Within HSE06, a hydrogen interstitial in AgCaSbTe3 (P21/m) is found to have an ε(1-/1+) − E_v of 0.74 eV and an E_c − ε(1-/1+) of 0.48 eV. Within r2SCAN with HSE06 band edges, an oxygen vacancy in MgO3Sn2 (Pnma) (on the 4c site with fractional coordinates (0.09, 0.25, 0.05)) (remark: further charges may be stable) is found to have an ε(1+/2+) − E_v of 0.32 eV, an E_c − ε(1+/2+) of 1.31 eV, an ε(0/1+) − E_v of 0.55 eV and an E_c − ε(0/1+) of 1.07 eV. A sulfur dopant on an oxygen site in orthorhombic As2O5 (Wyckoff position 4a (0.21, 0.22, 0.25)) was studied in HSE06, where its ε(0/1+) − E_v equals 1.14 eV and its E_c − ε(0/1+) equals 2.62 eV. Within HSE06, a manganese dopant on a lead site in O8Pb5S (P21/c) (4e site (0.38, 0.06, 0.62)) is found to have an ε(2+/3+) − E_v of 0.19 eV, an E_c − ε(2+/3+) of 3.26 eV, an ε(1+/2+) − E_v of 0.29 eV, an E_c − ε(1+/2+) of 3.16 eV, an ε(0/1+) − E_v of 0.85 eV and an E_c − ε(0/1+) of 2.59 eV. Within HSE06, a zirconium dopant on a scandium site in wolframite-type O4ScTa is found to have an ε(0/1+) − E_v of 5.32 eV, an E_c − ε(0/1+) of 0.50 eV, an ε(1-/0) − E_v of 5.74 eV and an E_c − ε(1-/0) of 0.08 eV. Within HSE06, interstitial Sr in alpha-SrCN2 (Pnma) (remark: further charges may be stable) is found to have an ε(1+/2+) − E_v of 3.13 eV, an E_c − ε(1+/2+) of 1.71 eV, an ε(0/1+) − E_v of 3.56 eV and an E_c − ε(0/1+) of 1.28 eV. Interstitial Ga in GaAl3O6 (P-1) was studied in r2SCAN with HSE06 band edges (remark: further charges may be stable), where its ε(1+/3+) − E_v equals 3.62 eV and its E_c − ε(1+/3+) equals 2.14 eV. Co on Zn's site in petedunnite (CaZnSi2O6) (C2/c) was studied in HSE06 (remark: further charges may be stable), where its ε(0/1+) − E_v equals 1.32 eV, its E_c − ε(0/1+) equals 4.86 eV, its ε(1-/0) − E_v equals 5.77 eV and its E_c − ε(1-/0) equals 0.40 eV. A germanium vacancy in GeK2Se3 (P-1) was studied in r2SCAN+rVV10 with HSE06 band edges, where its ε(1+/2+) − E_v equals 0.50 eV, its E_c − ε(1+/2+) equals 2.17 eV, its ε(0/1+) − E_v equals 0.67 eV, its E_c − ε(0/1+) equals 2.00 eV, its ε(2-/0) − E_v equals 2.13 eV and its E_c − ε(2-/0) equals 0.53 eV. A nitrogen dopant on an oxygen site paired with a hafnium dopant on a silicon site in alpha-quartz O2Si was studied in r2SCAN, where its ε(1+/2+) − E_v equals 0.42 eV, its ε(0/1+) − E_v equals 0.87 eV and its ε(1-/0) − E_v equals 2.85 eV. A tin dopant on a bismuth site in Bi2O7Sr2 (Imma) (4d site at (0.25, 0.25, 0.75)) was studied in r2SCAN with HSE06 band edges, where its ε(0/1+) − E_v equals 0.63 eV, its E_c − ε(0/1+) equals 1.04 eV, its ε(1-/0) − E_v equals 0.67 eV and its E_c − ε(1-/0) equals 1.00 eV. Within HSE06, Al on Ge's site in Zn2GeSiP4 (I-4) is found to have an ε(1-/0) − E_v of 0.04 eV and an E_c − ε(1-/0) of 1.85 eV. Within r2SCAN+rVV10 with HSE06 band edges, a sulfur vacancy in CdMg2S2Se (Cmc21) (remark: further charges may be stable) is found to have an ε(0/2+) − E_v of 1.66 eV and an E_c − ε(0/2+) of 1.78 eV. Within HSE06, a hydrogen interstitial in B13C2Li (Imma) is found to have an ε(1-/1+) − E_v of 1.27 eV and an E_c − ε(1-/1+) of 2.13 eV. Within HSE06, interstitial Te in AgCuAl2Te4 (I-4) is found to have an ε(0/1+) − E_v of 0.13 eV, an E_c − ε(0/1+) of 1.99 eV, an ε(2-/0) − E_v of 1.95 eV and an E_c − ε(2-/0) of 0.17 eV. A sulfur vacancy in AgAl2CuS4 (I-42m) was studied in HSE06, where its ε(0/2+) − E_v equals 0.38 eV, its E_c − ε(0/2+) equals 2.20 eV, its ε(1-/0) − E_v equals 1.73 eV, its E_c − ε(1-/0) equals 0.85 eV, its ε(2-/1-) − E_v equals 2.42 eV and its E_c − ε(2-/1-) equals 0.16 eV. A nitrogen vacancy in CdCON2H4Cl2 (P-1) was studied in DD-RSH-CAM (remark: further charges may be stable), where its ε(0/1+) − E_v equals 5.89 eV and its E_c − ε(0/1+) equals 1.47 eV. Within HSE06, a magnesium dopant on an indium site in Ba3BrInSe4 (I4/mcm) is found to have an ε(1-/1+) − E_v of 0.76 eV and an E_c − ε(1-/1+) of 2.39 eV. Within HSE06, a sulfur vacancy in DyPS4 (I41/acd) (32g site at (0.09, 0.11, 0.0)) (remark: further charges may be stable; 4f levels left out) is found to have an ε(1+/2+) − E_v of 0.75 eV, an E_c − ε(1+/2+) of 2.46 eV, an ε(0/1+) − E_v of 1.02 eV and an E_c − ε(0/1+) of 2.19 eV. Within HSE06, interstitial Ti in monoclinic ZrO2 (P21/c) is found to have an ε(0/1+) − E_v of 4.65 eV, an E_c − ε(0/1+) of 0.61 eV, an ε(1-/0) − E_v of 4.74 eV, an E_c − ε(1-/0) of 0.52 eV, an ε(2-/1-) − E_v of 5.14 eV and an E_c − ε(2-/1-) of 0.12 eV. Within r2SCAN with HSE06 band edges, a nitrogen dopant on an oxygen site in Mg2O4Si (P-3m1) (Wyckoff position 2d (1/3, 2/3, 0.73)) is found to have an ε(1-/0) − E_v of 2.77 eV and an E_c − ε(1-/0) of 3.89 eV. Within HSE06, interstitial S in MgCd2S3 (Imm2) is found to have an ε(1+/2+) − E_v of 0.01 eV, an E_c − ε(1+/2+) of 2.77 eV, an ε(0/1+) − E_v of 0.63 eV and an E_c − ε(0/1+) of 2.15 eV. O on F's site in Li3AlF6 (Pna21) (site 4a at 0.01 0.41 0.66) was studied in r2SCAN with HSE06 band edges, where its ε(0/1+) − E_v equals 2.01 eV, its E_c − ε(0/1+) equals 8.69 eV, its ε(1-/0) − E_v equals 4.49 eV and its E_c − ε(1-/0) equals 6.20 eV. Ba on Y's site in cubic Y2O3 (Ia-3) (site 8a at 0 0 0) was studied in r2SCAN with HSE06 band edges (remark: further charges may be stable), where its ε(1-/0) − E_v equals 1.14 eV and its E_c − ε(1-/0) equals 4.51 eV. Zinc at a substitutional site paired with tin at a substitutional site in diamond cubic Si (Fd-3m) was studied in HSE06, where its ε(1-/0) − E_v equals 0.45 eV, its E_c − ε(1-/0) equals 0.70 eV, its ε(2-/1-) − E_v equals 0.93 eV and its E_c − ε(2-/1-) equals 0.22 eV. Within HSE06, a fluorine dopant on a tellurium site in Cu2Ga2STe3 (C2) (Wyckoff position 2a (0, 0.73, 0)) is found to have an ε(1-/1+) − E_v of 0.76 eV and an E_c − ε(1-/1+) of 0.71 eV. An oxygen dopant on a phosphorus site in As3In4P (P-43m) was studied in DD-RSH-CAM, where its ε(0/1+) − E_v equals 0.71 eV and its E_c − ε(0/1+) equals 0.00 eV. An indium dopant on a gallium site paired with a calcium dopant on a gallium site in beta-Ga2O3 (C2/m) was studied in HSE06, where its ε(0/1+) − E_v equals 0.47 eV, its E_c − ε(0/1+) equals 3.72 eV, its ε(1-/0) − E_v equals 0.78 eV and its E_c − ε(1-/0) equals 3.41 eV. Within HSE06, a lanthanum vacancy in La2MgTe5Zn (Cmc21) (Wyckoff position 4a (0, 0.11, 0)) (remark: further charges may be stable) is found to have an ε(3-/1-) − E_v of 0.57 eV and an E_c − ε(3-/1-) of 0.81 eV. An aluminum dopant on a beryllium site in BeCd3S4 (I-42m) was studied in r2SCAN with HSE06 band edges, where its ε(0/1+) − E_v equals 2.67 eV and its E_c − ε(0/1+) equals 0.04 eV. A sulfur vacancy in CdS2Zn (P-4m2) was studied in r2SCAN with HSE06 band edges (remark: further charges may be stable), where its ε(0/2+) − E_v equals 1.19 eV and its E_c − ε(0/2+) equals 1.35 eV. Within r2SCAN with HSE06 band edges, a hydrogen interstitial in hexagonal Si2W (P6222) is found to have an ε(0/1+) − E_v of 0.44 eV and an E_c − ε(0/1+) of 0.00 eV.